Calculations on (ethylcyclopentadienyl)(pyrrolyl)ruthenium adsorbed on clean W(110) surface (1.13 nm² supercell) with r²SCAN+rVV10 (remark: crowded by its periodic images; the adsorbed molecule has a nearly broken bond) yield a shortest distance from the molecule's Ru to the surface's W of 2.59 Å, a shortest distance from the molecule's N to the surface's W of 2.07 Å, a shortest distance from the molecule's C to the surface's W of 2.31 Å, an elongation of the molecule's most stretched Ru-C bond on adsorption of 101 % and a net Bader charge of the adsorbed molecule of -1.49 e.